Formula	Symmetry	System	experimental value	Functional	Remark	Work function [eV]
iron monoboride (FeB)	Pnma	(001) face, 4.0 Å slab	FeB (Pnma): work function 3.6 eV	GGA-PBEsol	-	4.87
tantalum nitride (TaN)	P6_3/mmc	(10-10) face, 7.5 Å slab	TaN (phase not stated): work function 4.3 eV (film, approximate, gate metal)	GGA-PBE	-	4.35
Sn4As3	R-3m	(10-11) surface, 10.6 Å film	-	GGA-PBE	-	4.39
IrPtAu2	P-6m2	(11-20) surface, 6.9 Å film	-	GGA-PBE	-	5.06
titanium oxybromide (TiOBr)	Pmmn	2D form, 2-layer-thick film	-	DFT-LDA	-	5.08
HfSn3Te4S4	-	sheet	-	optB88-vdW	-	5.46
lanthanum dicarbide (LaC2)	-	(110)-oriented film, ca. 14 Å thick, outermost lanthanum exchanged for strontium	-	r²SCAN	-	2.31
AgTi(110) slab	P4/nmm	6.0 Å slab	-	DFT-LDA	-	4.36
Zr3WRu2Si3	Amm2	(010) surface, 17.8 Å film	-	BLYP	-	3.22
SnSi2CGe2	Imm2	(100) surface, 5.4 Å film	-	GGA-PBEsol	-	4.74
magnesium (Mg)	-	(10-11)-oriented film, ~11 Å thick	-	PBE+D3(BJ)	-	3.61
AlCuAg(11-20) slab	P3m1	4.2 Å slab	-	RPBE	-	4.32
PdAgAu2(11-20) slab	P-6m2	5.8 Å slab	-	GGA-PBE	-	4.69
Sn2TeS2Se	Cm	2D form, 2-layer-thick film	-	PBE+D3(BJ)	doubtful	5.45
ZrSeTe	-	2D form	-	GGA-PBE	-	4.88
α-Ta2C	P-3m1	(11-20) surface, 4.6 Å film	-	GGA-PBE	-	3.68